compound & symmetry & case & theory & remark & me* [m_e] \\
\hline
MgZn7S6Se2 & P3m1 & +3% biaxial strain in the (0001) plane & r²SCAN & - & 0.18 \\
calcium lanthanum sulfide (CaLa2S4) & I-42d & +2% biaxial strain in the (001) plane & GGA-PBEsol & - & 0.59 \\
ZrSi4C5 & I-4 & - & GFN1-xTB (tight binding) & doubtful & 3.67 \\
BaNi2P2O8 & R-3 & - & TPSS & doubtful & 9.07 \\